Simulation summary

| Compound | System | Method | Remark | Result |
|---|---|---|---|---|
| gaseous PHEt | name: ethylhydridophosphorus | ωB97M-V//ωB97X-D3(BJ) | - | P 3p share of the extra electron's orbital in the relaxed anion 93 %; root-mean-square radius of the extra electron's orbital in the relaxed anion 1.8 Å |
| clean (110) surface of RuAl | F atom (bonded to Al and Ru of the surface; one of 2 alike) of reacted F2 (split into 2 × F (on Al and Ru)), surface concentration Γ = 1.00 nm⁻² | RPBE ΔSCF on r2SCAN+rVV10 geometries | not checked against measurements; other products may be lower | core-level F 1s binding-energy shift (relative to F bonded to F in gaseous F2, after adding the adsorbate-free surface's work function) -7.92 eV |
| clean Cu(100) | ordered monolayer of the carboxylic acid C3H6O2 (R-COOH → RCOO* + ½ H2, R = ethyl), surface density 5.26 molecules per nm², 2 in each cell | BEEF-vdW on rev-vdW-DF2 geometries | not checked against measurements | reaction energy per molecule (from the uncoated surface and the gas, negative if favourable) -0.74 eV; work function of the uncoated surface 4.74 eV |
| aqueous reaction H2SO4 + Ga(OH)2(OGa(OH)2(H2O))(H2O) → S(O)2(OH)(OGa(OH)2(H2O)) + Ga(OH)3(H2O) | un-ionized molecules at 1 M in pure water, without explicit solvation | ωB97M-V/SMD//B3LYP-D4 | checked against only a few measurements | Gibbs energy of reaction at 25 °C -17.7 kJ/mol; electronic energy of reaction -25.6 kJ/mol |